A Si atom (bonded to 3 H and N, and to O of the surface; one of 2 alike) of intact adsorbed trisilylamine on hydroxylated wurtzite ZnO(0001), with 5.6 bridging OH per nm² (coverage 0.92 per nm²) was studied in PBEsol ΔSCF on r2SCAN+rVV10 geometries (remark: its lab check passed, but had no case like this; the slab has an unscreened polarization field; the slab's own field lowers the top's lines by roughly 0.2 eV against the substrate's; at best metastable, as a reacted form is lower; a bond of the surface opens), where its core-level Si 2p3/2 binding energy (from the vacuum level of the adsorbate-free surface, calibrated to one measured line) equals 104.28 eV. Within PBEsol ΔSCF on r2SCAN+rVV10 geometries, a Si atom (in H2ISi; bonded to 2 H and I, and to Cl of the surface) of reacted SiH2I2 (split into ClH2ISi (with Cl from the slab, with no bond to the surface) and I (on Ge)) on Si₀.₅Ge₀.₅(100)-(2×1):Cl with one Cl per dimer atom (coverage = 0.82/nm2) (remark: its lab check passed, but had no case like this; one random arrangement of the alloy; other products may be lower) is found to have a core-level Si 2p3/2 binding energy (from the vacuum level of the adsorbate-free surface, calibrated to one measured line) of 107.17 eV and a core-level Si 2p3/2 binding-energy shift (relative to the substrate's own line) of 1.80 eV.